| Formula | Symmetry | System | Functional | Remark | Result |
|---|---|---|---|---|---|
| ordered PtSSe0.5Te0.5 | No. 1 | P1 ordering, 58% unlike pairs | HSE06 | doubtful: it includes the strain energy of another functional's geometry | energy measured from that of the Cm ordering with an unlike-pair fraction of 46% -18.08 meV/atom |
| SrLaAlO4 | I4mm | - | LDA | doubtful | hole effective mass (harmonic mean over directions) 1.793 mₑ |